DFT results

Within rev-vdW-DF2//r2SCAN+rVV10, F-covered Pd(111) at a coverage of 22.9 F atoms/nm², starting from the clean surface (0.79 nm² surface cell) (remark: a rebuilt layer, which a real surface needn't reach; r2SCAN+rVV10 missed its lab check on level shifts; r2SCAN+rVV10's magnetism here may be an artefact) is found to have an E_vac − EF of 6.33 eV and a work function shift with respect to the unmodified surface of 0.83 eV. The (Ga_As + Li_i) complex in GaAs (charge -1, C3v symmetry, local vibrational mode: the 2nd highest of 3, 2-fold degenerate) was studied in r2SCAN meta-GGA, where its harmonic wavenumber ν̃ equals 356 cm-1, its harmonic wavenumber for a supercell of 64 lattice sites with single-k-point sampling equals 358 cm-1 and its harmonic wavenumber ν̃ of the ⁶Li-labeled defect (⁶Li replacing ⁷Li) equals 381 cm-1. Within HSE06 hybrid DFT, Li on Al's site next to Ti on Al's site in wurtzite AlN (P63mc) (charge 0, spin 1/2, about Cs symmetry, nucleus: Al with 4 N at 1.87 to 1.90 Å, 1.89 Å from the atom with the most spin) is found to have an e²qQ/h of ²⁷Al of 4.52 MHz, a η_EFG of 0.23, a ∫(ρ↑ − ρ↓) dV over the atom's Voronoi cell of -0.001 electrons, a PAW-sphere s spin population of the atom of -0.003 electrons, a p-orbital spin population in the atom's PAW sphere of -0.005 electrons and a d-orbital spin population in the atom's PAW sphere of 0.004 electrons. Mn_4 cluster on the clean Ta-terminated θ-TaN(0001) surface (most stable configuration found, no reaction with the surface) was studied in RPBE (remark: the same calculation in r2SCAN+rVV10 missed its lab check), where its Eb = [n E_adatom/slab − E_cluster/slab − (n − 1) E_slab]/n equals 0.14 eV, its detachment energy of one atom to an isolated adatom equals 0.07 eV, its average binding energy per atom of the supported cluster, free-atom reference (positive = bound) equals 3.15 eV and its E_2 + E_2 − EN (adsorbed clusters, N the total number of atoms) equals 0.84 eV. an extra F atom in amorphous Ta36Si14N50 (in one cell, at the most stable site, with nearby atoms Ta 2.14, Ta 2.21, N 2.57 Å away, without zero-point energy) was studied in RPBE on rescaled r2SCAN geometries (remark: not checked against measurements; a most stable site has a host atom moved to another place, and a lower one may have been missed; a learned potential made the glass), where its dissolution energy per atom from gaseous F2 at the most stable site equals -3.70 eV. Within RPBE on r2SCAN geometries, a recoil event initiated on the antimony sublattice of Sb2Te3 (tetradymite, CN = 6 (Te), 140-atom cell, T = 0 K, r2SCAN+rVV10 cell parameters, knock-on direction ≈3° off [10-10] and 42° off the line to a bonded neighbour, straight path missing the Te atom 2.4 Å ahead by 2.1 Å, E_PKA = 9.95 eV, single trajectory) (remark: not checked against measurements) is found to have a stored energy E_stored of the displacement damage after structural relaxation of 1.15 eV. H_i in Ge (at the measured lattice, charge 0, spin 1/2, about D3d symmetry, nucleus: Ge with 4 Ge at 2.44 to 2.45 Å, 7.66 Å from the atom with the most spin, mean of 6 alike) was studied in r2SCAN on HSE06 geometries (remark: this charge is never the stable one; probably depends on the cell's size), where its ∫(ρ↑ − ρ↓) dV over the atom's Voronoi cell equals 0.008 electrons. Ag_Ti in rutile TiO2 (charge 0, spin 1/2, about D2h symmetry, nucleus: O with 2 Ti at 1.92 to 2.01 Å and 1 Ag at 2.01 Å, 2.01 Å from the atom with the most spin, mean of 4 alike) was studied in r2SCAN on HSE06 geometries (remark: this charge is never the stable one), where its electric quadrupole interaction constant eQV_zz/h of O-17 equals -8.04 MHz and its ∫(ρ↑ − ρ↓) dV over the atom's Voronoi cell equals 0.036 electrons. Within r2SCAN meta-GGA, an O atom (bonded to 3 In and 1 Zn at 2.12 to 2.25 Å) in amorphous 2:1:3 indium-gallium-zinc oxide (defect-free quenched configuration #6) (remark: such values missed their lab check; a learned potential made the glass) is found to have a nuclear quadrupole coupling constant C_Q of ¹⁷O of -2.33 MHz and a quadrupolar asymmetry of 0.48. A Ga atom (bonded to 4 O; 3.89 Å from the defect) at an O vacancy (charge +2; the missing O was bonded to 2 In and 2 Ga; nearest metals Ga at 1.7 Å, Ga at 2.2 Å, In at 2.5 Å, In at 2.9 Å and Ga at 3.1 Å) in amorphous ternary oxide containing indium and gallium in a mole ratio of 1 to 5 was studied in r2SCAN meta-GGA (remark: not checked against measurements; a learned potential made the glass; includes a lasting rearrangement of the glass; without the cell's charged background, about 0.2 eV higher per unit of positive charge; with the core hole its sign may differ), where its Ga 1s binding energy shift without final-state effects, relative to the Ga average in the defect-free film equals 0.31 eV and its initial-state ΔBE(Ga 1s) vs. the same atom without the defect equals -0.04 eV. SiH3N(CH3)2 adsorbed on Ni/Si-terminated NiSi(111) precovered with 2.6 PF3 per nm² (1.16 nm² cell) was studied in r2SCAN+rVV10//rev-vdW-DF2 (remark: the same calculation in rev-vdW-DF2 missed its lab check on clean surfaces; the layer rearranges into a higher form than its reference, and a lower one may exist; an adsorbed state may be short-lived; it may split as it lands; it binds differently on the clean surface), where its adsorption energy relative to that on the clean surface (positive = destabilized) equals -0.03 eV. Within PBE0-D3(BJ)/SMD//B3LYP-D4, the aqueous oxidation of the Si-H bond of SiH2(OH)-H by H2O2 (3 further explicit waters, etchant at 1 mol/L, multistep oxidation) (remark: this method missed its lab check; the change with temperature is unreliable) is found to have a log10 of the reaction rate per bond in 1/s from the Eyring equation at 80 °C with 1 M etchant of -3.0. Within r2SCAN ΔSCF on r2SCAN+rVV10 geometries, a surface Ga atom (bonded to 3 N, and to F of the adsorbate; 0.1 Å below the adsorbate-free surface's top heavy atom; Ga-N 1.83 to 1.93 Å, Ga-adsorbate F 2.04 Å) beside intact adsorbed SiF4 on clean GaN(10-10) (surface coverage 1.01 nm⁻²) (remark: its lab check passed, but had no case like this; partly dissociated, with a bond stretched by over 18%; its calibration, in a metal, may not carry over) is found to have a Ga 2p3/2 BE (vs. E_vac of the adsorbate-free surface, one-point calibration to experiment) of 1122.16 eV. Within PBE0-D3(BJ)//ωB97X-D3(BJ), the gas-phase dissociative electron attachment e⁻ + SbCl2(OtBu) → SbCl(OtBu)⁻ + Cl (remark: not checked against measurements) is found to have a minimum energy thermochemically required for the reaction at 0 K of 2.03 eV. Within r2SCAN meta-GGA, ZnSe (F-43m) with Ga replacing 3.12% of the Zn atoms (6.9×10²⁰ cm⁻³) (non-SOC calculation, ordered array of neutral impurities, host at its undoped r2SCAN lattice constants) (remark: not checked against measurements; its carriers are neither clearly free nor bound) is found to have a total spin moment per impurity of 0.78 Bohr magnetons, a site-projected magnetic moment of Ga of 0.22 Bohr magnetons and a moment carried by the atoms neighbouring gallium of 0.27 Bohr magnetons. Within HSE06 hybrid DFT, the (Sc_Si + C_i) complex in 4H-SiC (lowest-energy configuration for each charge state) (remark: not checked against measurements) is found to have a Fermi level above EV at which the stable charge state changes between 0 and -1, for a hydrostatic volume change of -1.5% of 2.040 eV, a Fermi level above EV at which the stable charge state changes between 0 and -1, for a hydrostatic volume change of +1.5% of 2.035 eV, a CTL (0/-1) referenced to the valence band edge, -2% in-plane biaxial strain on (001) of 1.832 eV, a CTL (0/-1) referenced to the valence band edge, +2% in-plane biaxial strain on (001) of 2.039 eV, an ε(0/-1) − E_VBM for the lowest-energy orientation under [100] uniaxial stress at -1% strain of 1.950 eV and an ε(0/-1) − E_VBM for the lowest-energy orientation under [100] uniaxial stress at +1% strain of 2.024 eV.